DFT results

In experiments on Sb2S3 (Pnma), the band gap is 1.7 eV (0 K).
Q: What does PBE+D3(BJ) give for Sb2S3 [C2/m]?
A: The theoretical VBM–CBM gap is 0.77 eV.